Computed values

compound  space group  case  theory  remark  result
Ti3MoN2 (titanium molybdenum nitride)  Imm2  (010)-oriented surface, 8.3 Å film  DFT (LDA)  -  density of states N(E) averaged over approximately EF ± 0.2 eV 0.905 states/eV per atom
cubic perovskite MoBaO3  -  neutral V(Mo), 40-atom cell  DFT-PBE  -  density of states N(E) averaged over approximately EF ± 0.4 eV 0.381 states/eV per atom
Li3AlGa2S6 (lithium aluminum gallium sulfide)  C2  2D sheet, 1 layer  PBE+D3  doubtful: it includes the strain energy of another functional's geometry  formation energy -0.93 eV per atom
TaAlN2O  Cc  (010)-oriented surface, 9.2 Å film  B3LYP  -  computed E_gap 2.66 eV